## ZnEt2 adsorbed on hydroxylated rutile SnO2(110), with 4.7 terminal OH and 4.7 bridging OH per nm², undissociated, 0.78 molecules/nm²
RPBE-D3//r2SCAN+rVV10 results
remark: not checked against measurements; the gap nearly closes, so it's sensitive to the cell and method; depends on the slab's thickness; at best metastable, as a reacted form is lower in r2SCAN+rVV10
E_slab+ads − E_slab − E_ads,free: -0.61 eV